Simulation summary

Calculations on 2,2,6,6-tetramethyl-3,5-heptanedione (enol) adsorbed on bare W(110) (coverage 0.67 per nm², intact) with r²SCAN+rVV10 (remark: this method missed its lab check) yield an adsorption energy (negative if bound) of -3.15 eV.
With harmonic transition-state theory on RPBE//rev-vdW-DF2, we obtain for the reaction NH3* → NH2* + H* on Si-terminated NbSi2(10-12) a lg(k_fwd/s⁻¹) at 200 °C of 1.9, a lg(k_fwd/s⁻¹) at 300 °C of 3.8, a lg(k_fwd/s⁻¹) at 400 °C of 5.1, a 300 °C reverse rate constant per site at unit coverages, log10(k/s⁻¹) of -2.3 and a log10 of the reaction probability per gas-surface collision at 300 °C of -8.8.
Calculations on a SrRuO3/t-PbTiO3 (P4mm)/SrRuO3 (001) junction with RuO2-terminated electrodes at zero bias (short circuit) (17 cation planes thick, ending in PbO, cubic perovskite SrRuO3 strained to fit the film, abrupt single-domain model, with Ba in place of all the outermost cations at its top interface, at the top electrode) with spin-polarized r²SCAN+rVV10 on geometries relaxed without spin (remark: the same calculation in r2SCAN+rVV10 missed its lab check; carriers spilled into the film in r2SCAN+rVV10, so barriers and fields reflect a pinned band edge, not the interface; sensitive to spin; a band edge is near the Fermi level in r2SCAN+rVV10, so carriers may spill into the film; includes any change in the interface's bonding) yield a change in electron Schottky barrier height on polarization reversal (P away from minus toward the electrode) of 1.69 eV.
Calculations on Na(i) in WO3 in P21/c, monoclinic with r²SCAN with HSE06 band edges + a hydrogenic model with r²SCAN's band mass (remark: a lower state may be missing; the host's gap is unsure) yield an ε(+1/0) − E_v of 3.09 eV and an E_c − ε(+1/0) of 0.01 eV.
Calculations on the bcc Mo(110) / CsCl-type RhAl(110) junction (listed from the bottom up, matched at 4:2 surface cells, strained by up to 2.9%, close-packed rows parallel) with PBEsol (remark: the same calculation in r2SCAN missed its lab check; an idealized interface) yield a work of adhesion between the lower Mo and the upper RhAl of 4.68 J m⁻².
Calculations on a Ga atom (bonded to 4 O; 3.37 Å from the defect) at an O vacancy holding one H (charge +1; as H on metal; the missing O was bonded to 1 In, 1 Ga and 1 Zn; nearest metals Ga at 2.0 Å, Zn at 2.3 Å, In at 2.7 Å, Zn at 3.3 Å and Zn at 3.5 Å) in amorphous In-Ga-Zn oxide (In:Ga:Zn = 1:3:6) with r²SCAN (remark: such values missed their lab check; a learned potential made the glass; includes a lasting rearrangement of the glass) yield a ⁷¹Ga quadrupolar coupling constant C_Q of 10.5 MHz and a η (EFG) of 0.70.
With transition-state theory on rev-vdW-DF2//r²SCAN+rVV10, we obtain for the reaction O-H* + Hf(MeCp)2Me2 → O-Hf(MeCp)2Me* + CH4 (Hf(MeCp)2Me2 = dimethylbis(methylcyclopentadienyl)hafnium) on a-Ta2O5 (4.7 OH/nm²) (1.27 nm² cell, gas at 10 Pa) (remark: this method missed its lab check on sticking probabilities; one patch of a glass that a learned potential made; the saddle covers only part of the step; the slab has a lower form) a log10(r_net / s⁻¹) per site at 150 °C, competing reactions neglected of 4.1, a log10(r_net / s⁻¹) per site at 250 °C, competing reactions neglected of 4.1, a log10(r_net / s⁻¹) per site at 350 °C, competing reactions neglected of 3.9 and a log10(r_net / s⁻¹) per site at 450 °C, competing reactions neglected of 3.5.
With optB88-vdW//r²SCAN+rVV10, we obtain for the reaction O-H* + Ru(EtCp)(dmpd) → O-Ru(EtCp)* + Hdmpd (Ru(EtCp)(dmpd) = (2,4-dimethylpentadienyl)(ethylcyclopentadienyl)ruthenium) at a full inhibitor layer of acetic acid (bound by AcOH + OH* → C2H3O2* + H2O; 3.4 per nm²), less one molecule per cell, on a-SiO2 (4.1 OH/nm²) (1.45 nm² cell) (remark: not checked against measurements; one patch of a glass that a learned potential made; the slab has a lower form) an apparent barrier (transition state vs. separated reactants) of 0.29 eV, an activation energy E_a referenced to the adsorbed state of 1.35 eV, a TS energy on the inhibited surface relative to that on the uninhibited surface, each at its best site of 1.12 eV, a reaction energy with the products still adsorbed, referenced to the separated reactants of -0.77 eV and a ΔE_r for non-interacting reactants going to non-interacting products of 0.74 eV.
With transition-state theory on rev-vdW-DF2//r²SCAN+rVV10, we obtain for bis(cyclopentadienyl)dihydridomolybdenum adsorbed on a full inhibitor layer of acetylacetone (enol) (bound by Hacac → C5H7O2* + ½ H2; 3.3 per nm²) on bare Mo(110) (1.54 nm² cell) (remark: not checked against measurements; with estimated vibrations) a base-10 logarithm of the rate constant for desorption of the intact molecule in s⁻¹ at 150 °C of 12.1.
With ωB97X-D3(BJ), we obtain for gaseous InMe(NCO)⁻ (singlet, anion of: (isocyanato)(methyl)indium) a zero-point energy correction of 1.249 eV, a min. harmonic vib. freq. of 18 cm-1 and a maximum harmonic vibrational wavenumber of 3090 cm-1.
With HSE06 (partly with r²SCAN force constants) + T-matrix and Boltzmann transport, we obtain for P(O) in bixbyite In2O3 (charge +5, P relaxed off the site, like an interstitial beside a vacancy, no free-carrier scattering, 1e20 defects/cm³) (remark: the same calculation in r2SCAN missed its lab check on dopants that give free carriers; the defect's scattering is probably a little low; may not be converged in the phonon mesh; rough, as an atom is too loosely held to be harmonic) a lattice thermal conductivity κ_L at 300 K including only the force-constant perturbation of the defect of 5.67 W m⁻¹ K⁻¹.
Calculations on the V(Hf)–V(O) center in monoclinic HfO2 in P21/c, monoclinic (charge -1, spin 1/2, on the O site with 3 Hf at a mean 2.08 Å, about C1 symmetry, nucleus: Hf with 7 O at 2.05 to 2.23 Å, 2.19 Å from the atom with the most spin) with PBEsol on HSE06 geometries (remark: this charge is never the stable one; the isotropic part lacks core polarization) yield an isotropic component of the ¹⁷⁷Hf hyperfine tensor of -17.8 MHz and a ¹⁷⁷Hf anisotropic hyperfine parameter b (A∥ = a + 2b) of 0.24 MHz.
Calculations on antipolar orthorhombic (Pbca) ZrO2 with Si on 6.25% of the cation sites and uncompensated vacancies on 3.12% of the O sites (stress-free, one quasi-random Zr30Si2O62 cell) with LDA (remark: not checked against measurements) yield a smallest pseudocubic lattice constant of 4.966 Å, a pseudocubic lattice parameter b_pc, with a_pc ≤ b_pc ≤ c_pc of 5.033 Å and a longest pseudocubic axis of 5.183 Å.
With r²SCAN, we obtain for Hf solute atom at a CSL interface of Cu(111) and Ru(0001) (one solute atom per 0.72 nm², matched at 13:12 surface cells, rotated by 16.1°, Ru strained by -2.7% and -2.7%) (remark: not checked against measurements; an idealized interface, with no sites tried inside the Ru; the conductor would break within itself first) a free-surface segregation energy E_seg (substitutional site in bulk Cu → Ru fracture surface, negative if bound) of -0.72 eV.
Calculations on the gas-phase ion-pair formation e⁻ + BMe2(NCO) → BMe(NCO)⁺ + CH3⁻ + e⁻ with CCSD(T)//ωB97X-D3(BJ) (remark: not checked against measurements) yield a 0 K thermochemical threshold energy of 10.58 eV.
Calculations on the reaction MoCl5 → MoCl4* + Cl* at a full inhibitor layer of (dimethylamino)trimethylsilane (bound by SiMe3(NMe2) → SiC3H9* + C2H6N*; 1.3 per nm²) on bare TiSi2 (C54) (001) (1.57 nm² cell, gas at 10 Pa) with transition-state theory on r²SCAN+rVV10 (remark: not checked against measurements; from a constrained structure, not a true saddle; the slab has a lower form; with estimated vibrations) yield an activation energy for reaction out of the adsorbed state from the Arrhenius equation at 400 °C of 1.54 eV, a log10 of the frequency factor for reaction of the adsorbed molecule in s⁻¹ at 400 °C of 13.2, a decadic logarithm of the rate coefficient in s⁻¹ for reaction out of the adsorbed state at 400 °C of 1.7 and a log10 of the site-normalized forward reaction rate in s⁻¹ at 400 °C, treating the reaction as irreversible of 1.6.
Calculations on gaseous [Al(nPr)3]2 with PBE0-D3(BJ) yield a permanent dipole moment of 0.13 D, a HOMO eigenvalue of -6.73 eV, a computed HOMO-LUMO energy gap of 6.42 eV, a zero-point correction of 1476.1 kJ/mol, a standard absolute molar entropy, 298 K of 812 J/(mol K) and a harmonic IR peak position of the most intense band of 3110 cm-1.
With optB88-vdW//rev-vdW-DF2, we obtain for CCHCHCHCHC_ad → 2 CHCHC_ad on Ir(111) (remark: the same calculation in rev-vdW-DF2 missed its lab check) an activation barrier relative to the adsorbed reactant of 1.64 eV.
Calculations on the gas-phase dissociation ZrCl3(dmp) → ZrCl2(dmp) + Cl (dmp: 3-dimethylaminopropyl) with ωB97M-V//ωB97X-D3(BJ) (remark: not checked against measurements) yield an energy required to break the bond at T = 0 K of 4.90 eV.
With transition-state theory on HSE06-D3(BJ)//r²SCAN+rVV10, we obtain for the reaction N-H* + HfCp2Me2 → N-Hf(C5H5)2Me* + CH4 (HfCp2Me2 = bis(cyclopentadienyl)dimethylhafnium) on AlN(0001) with 0.75 ML NH2 + 0.25 ML NH3 on the surface Al atoms (1.00 nm² cell, gas at 10 Pa) (remark: not checked against measurements; the polar slab has an unscreened field; with estimated vibrations) an E_a,des of the gaseous product at 250 °C (Arrhenius) of 0.21 eV and a log10 of the rate coefficient for desorption of the gaseous product in s⁻¹ at 250 °C of 12.1.
Calculations on Pt_2 cluster on the clean GaAs(110) surface (lowest form found, including any reaction with the surface) with rev-vdW-DF2 (remark: the same calculation in r2SCAN+rVV10 missed its lab check; an atom lies within the surface; it reacts with the surface, and a lower structure may well be missing) yield an energy released per atom when isolated adatoms aggregate into the cluster (positive if exothermic) of 0.14 eV and a per-atom energy with the bulk metal as zero of 0.77 eV.
With PBEsol, we obtain for Li(Co) in CaF2-type CoSi2 (remark: not checked against measurements) a ΔE^f (hydrostatic, ΔV/V_0 = -1.5%) of 57 meV, a ΔE^f (hydrostatic, ΔV/V_0 = +1.5%) of -67 meV, a change in defect formation energy at -2% biaxial strain in the (001) plane of 39 meV, a change in defect formation energy at +2% biaxial strain in the (001) plane of -106 meV, a strain-induced shift in formation energy, uniaxial stress along [100], ε = -1% of 8 meV and a strain-induced shift in formation energy, uniaxial stress along [100], ε = +1% of -12 meV.
Calculations on CH3CH(CH3)NCCH2 on Si-terminated NiSi2(111) with RPBE//rev-vdW-DF2 (remark: the same calculation in rev-vdW-DF2 missed its lab check) yield an adsorption energy E_ads (negative = bound) of -0.92 eV and a formation energy w.r.t. CH4(g) + NH3(g) + H2(g) of 5.86 eV.
With PBEsol, we obtain for m-Hf0.5Zr0.5O2 (space group P21/c) with substitutional Gd at 6.25% and Ce at 3.12% of cation sites plus charge-compensating vacancies at 1.56% of O sites (stress-free, one quasi-random Zr15Hf14Gd2CeO63 cell) (remark: not checked against measurements) an energy difference from the polar Pca2_1 phase, E − E(Pca2_1) of -34.4 meV per formula unit.